{"compound": "AuGaS2", "space_group": "I-42d", "method": "BEEF-vdW", "calculated band-gap energy [eV]": 0.00}